PBE+D3(BJ) predicts that Bi<sub>3</sub>SbTe<sub>6</sub> (Pm) has a length of lattice vector a of 7.551 angstrom, a cell parameter along the b axis of 4.355 angstrom, a lattice parameter c of 10.39 angstrom, a ρ<sub>calc</sub> of 7.580 g/cm³, an average nearest-neighbor distance ⟨d<sub>NN</sub>⟩ of 3.066 angstrom and an interaxial angle β in the conventional cell of 104.0 °.
DFT-PBE predicts that t-ZrO<sub>2</sub> has a length of lattice vector a of 3.623 angstrom and a lattice parameter c of 5.280 angstrom. In experiments on it, a = 5.11 Å (tetragonal, face-centred fluorite-type cell).